DFT results

bixbyite In2O3 [Ia-3], Mg on In's site next to N on O's site, charge +1, spin 1/2, on the In site with 6 O at a mean 2.19 Å, about C1 symmetry, nucleus: In with 5 O at 2.16 to 2.20 Å and 1 N at 2.27 Å, 2.27 Å from the atom with the most spin | PBEsol on HSE06 geometries (remark: the isotropic part lacks core polarization) | Fermi contact hyperfine parameter a of ¹¹⁵In: -112 MHz | axial hyperfine parameter b for indium-115 (with A∥ = a + 2b): 3.84 MHz